Simulation summary

gas-phase dissociative ionization e⁻ + InMePh → InMe⁺ + Ph + 2 e⁻; r²SCAN-D4//ωB97X-D3(BJ) (remark: not checked against measurements); thermodynamic threshold energy at 0 K: 8.74 eV
the gas-phase dissociative electron attachment e⁻ + GeClBr2 → GeClBr⁻ + Br; ωB97M-V//ωB97X-D3(BJ) (remark: not checked against measurements); thermodynamic threshold energy at 0 K: -0.20 eV
gas-phase dissociative ionization e⁻ + Ru(PhEt)(dmbd) → Ru(dmbd) + PhEt⁺ + 2 e⁻, PhEt: ethylbenzene, dmbd: 2,3-dimethylbutadiene; PBE0-D3(BJ)//ωB97X-D3(BJ) (remark: not checked against measurements); thermodynamic threshold energy at 0 K: 11.61 eV
gas-phase electron-impact dissociative ionization SeH(NH2) + e⁻ → H⁺ + Se(NH2) + 2e⁻; PBE0-D3(BJ)//ωB97X-D3(BJ) (remark: not checked against measurements); thermodynamic threshold energy at 0 K: 16.34 eV
the gas-phase dissociative ionization e⁻ + MeNHNH2 → CH3NNH2⁺ + H + 2 e⁻, parent molecule: methylhydrazine; r²SCAN-D4//ωB97X-D3(BJ); thermodynamic threshold energy at 0 K: 10.19 eV
gas-phase electron-impact dissociative ionization e + SFBr → SBr⁺ + F + 2e; r²SCAN-D4//ωB97X-D3(BJ) (remark: not checked against measurements); thermodynamic threshold energy at 0 K: 12.65 eV
the gas-phase ion-pair formation e⁻ + GaH3 → GaH2⁺ + H⁻ + e⁻; CCSD(T)//ωB97X-D3(BJ) (remark: not checked against measurements); thermodynamic threshold energy at 0 K: 9.72 eV
gas-phase electron-impact dissociative ionization C2H5F + e⁻ → F⁺ + C2H5 + 2e⁻, parent molecule: fluoroethane; ωB97M-V//ωB97X-D3(BJ); thermodynamic threshold energy at 0 K: 22.26 eV
gas-phase negative ion formation via e⁻ + ReI5 → ReI4 + I⁻; B2GP-PLYP-D3(BJ)//ωB97X-D3(BJ) (remark: not checked against measurements); thermodynamic threshold energy at 0 K: -1.05 eV
gas-phase dissociative ionization e⁻ + SiMeEt → SiEt + CH3⁺ + 2 e⁻; PBE0-D3(BJ)//ωB97X-D3(BJ) (remark: not checked against measurements); thermodynamic threshold energy at 0 K: 13.06 eV
gas-phase dissociative electron attachment e⁻ + GaCl(NEt2) → Ga(NEt2) + Cl⁻; B2GP-PLYP-D3(BJ)//ωB97X-D3(BJ) (remark: not checked against measurements); thermodynamic threshold energy at 0 K: -1.04 eV
gas-phase electron-impact dissociative ionization e + HfCl(NH2)2 → Hf(NH2)2⁺ + Cl + 2e; ωB97M-V//ωB97X-D3(BJ) (remark: not checked against measurements); thermodynamic threshold energy at 0 K: 11.51 eV
gas-phase dissociative ionization e⁻ + NHMe → NMe⁺ (rearranged) + H + 2 e⁻, parent molecule: methylaminyl radical; PBE0-D3(BJ)//ωB97X-D3(BJ) (remark: not checked against measurements); thermodynamic threshold energy at 0 K: 11.15 eV
gas-phase ion-pair formation e⁻ + SiHMeCl2 → SiHCl2⁻ + CH3⁺ + e⁻; CCSD(T)//ωB97X-D3(BJ) (remark: not checked against measurements); thermodynamic threshold energy at 0 K: 11.43 eV
the gas-phase ion-pair formation e⁻ + YCl3(AsH3) → YCl2(AsH3)⁺ + Cl⁻ + e⁻; r²SCAN-D4//ωB97X-D3(BJ) (remark: not checked against measurements); thermodynamic threshold energy at 0 K: 7.70 eV
the gas-phase dissociative electron attachment e⁻ + Si(nBu)Cl3 → Si(nBu)Cl2⁻ + Cl; ωB97M-V//ωB97X-D3(BJ) (remark: not checked against measurements); thermodynamic threshold energy at 0 K: 2.56 eV